When Ti4CuZn in P4/mmm is calculated with r2SCAN, the bulk resistivity at room temperature is 57.1 uOhm cm.

We ran vdW-DF-C09 on ScCuIn in P63/mmc, #194 and found that its calculated band gap Eg is 0.00 eV.

When Ag2Zn2AlGaSe6 in P1 is calculated with r2SCAN+D4, the calculated band gap Eg is 0.83 eV.

We ran PBEsol on Ba2InPO6 in Fm-3m, #225 (+2.25% biaxial strain parallel to (001)) and found that its calculated band gap Eg is 0.32 eV.

When YGa2AlN4 in Pmm2, #25 is calculated with TASK, the electron band mass is 0.25 m0.

We ran optB88-vdW on LuScAu2O6 in P2/m, #10 (+4.5% biaxial strain parallel to (100)) and found that its calculated band gap Eg is 0.00 eV.

When YAu2Ga3 in P6/mmm, #191 is calculated with optB88-vdW (remark: doubtful: it includes the strain energy of another functional's geometry), the ΔHf is -0.41 eV per atom.

We ran r2SCAN+SOC on CaNb2Pt2 in I4/mmm, #139 and found that its average DOS within approximately ±0.2 eV of the Fermi level is 0.855 states/eV per atom.